First-principles data

r²SCAN+rVV10 predicts that the (010) face of Ag₂CrGaF₈ (No. 65) (7.6 Å film) (remark: doubtful: it includes the strain energy of another functional's geometry) has an E_surf of 0.21 J m⁻².
r²SCAN-L predicts that the (110) face of HfZrMoZn (No. 99) (4.8 Å film) has a D(E) averaged from about 0.2 eV below to about 0.2 eV above EF of 0.916 states/eV per atom.
HSE06 predicts that I on the Cl site in SCOC (No. 139) (1 in 10) has a ΔE_sub of 1.37 eV.
rev-vdW-DF2 predicts that the (101̄0) face of YZrP₂ (No. 166) (8.8 Å film) has a workfunction of 4.07 eV.
PBEsol predicts that Pb on the Tl site in TlTaF₆ (No. 148) (1 in 4) has an a-axis lattice constant of 5.876 Å, a lattice constant c of 16.40 Å, an average bond length at the dopant site (6 nearest neighbors) of 2.513 Å and a relative change in mean atomic volume of -10.49 %.
PBEsol predicts that a (101̄1)-oriented film of Pt₂PdIn₄ (about 7 Å thick (on the ordered crystal's own axes)) has a workfunction of 4.27 eV.
r2SCAN gives the (100) face of SrZn₂InGa (No. 107) (4.4 Å film) an E_surf of 0.85 J m⁻².
BEEF-vdW gives Ge substituting for Ga (next to 1 In, 2 S and 1 Se) in a sheet of In3Ga3SSe5 (1 in 9) (remark: doubtful: it includes the strain energy of another functional's geometry) a ΔE_sub of 1.38 eV.
GAM gives the (101) surface of Hf3Si2 (P4/mbm) (6.4 Å film) (remark: doubtful: it includes the strain energy of another functional's geometry) an E_surf of 3.00 J m⁻².
r2SCAN predicts that a neutral Ti vacancy defect (site 4 of 5) in Ti₅V₃C₄ (No. 8) (36-atom cell) has a D(E) averaged from about 0.4 eV below to about 0.4 eV above EF of 0.706 states/eV per atom.
WC gives Ta on the Nb site (3-fold site) in Ba₅Nb₄O₁₅ (No. 164) (1 in 4) (remark: doubtful: it includes the strain energy of another functional's geometry) a ΔE_sub of -0.43 eV.
HSE06 gives the (11-20) surface of MgCN2 (R-3m) (8.2 Å film) an E_surf of 0.69 J m⁻².
LDA predicts that the (110) surface of CoGaGe (F-43m) (11.8 Å film) has a calculated band gap of 0.00 eV.
r2SCAN gives Al7P2As3Sb2 (R3m) an a-axis lattice constant of 4.071 Å and a lattice constant c of 70.03 Å.
LDA predicts that the (100) surface of Be2SnSiP4 (I-4) (10.5 Å film) (remark: doubtful: it includes the strain energy of another functional's geometry) has an E_surf of 1.33 J m⁻².
WC predicts that the (001) face of titania (No. 62) (18.1 Å film) (remark: doubtful: it includes the strain energy of another functional's geometry) has an E_surf of 0.81 J m⁻². In experiments on TiO2 (rutile, P42/mnm), the mean surface energy is 2.2 J/m² (anhydrous surface).